SiH₂I₂ adsorbed on the CH₃-precovered Si-terminated TaSi₂(101̄2) surface (7.9 CH₃/nm²) (cell cross-section 1.53 nm^2) was studied in rev-vdW-DF2 (remark: the surface itself rearranges; an adsorbed state may be short-lived; it may split as it lands; the layer has a lower arrangement that the search missed), where its net Bader charge of the adsorbate equals 0.03 e, its Δφ on adsorption equals -0.17 eV and its highest harmonic vibrational frequency of the adsorbate equals 2194 cm^-1.
SiH3 adsorbed on Si-terminated Mo3Si(110) precovered with 3.7 N(CH3)2 per nm² (1.35 nm² cell) was studied in rev-vdW-DF2 (remark: the layer rearranges into a higher form than its reference, and a lower one may exist; the search may have missed a lower arrangement of the layer), where its net Bader charge of the adsorbate equals -0.31 e, its Δφ on adsorption equals 0.16 eV and its highest harmonic vibrational frequency of the adsorbate equals 2005 cm^-1.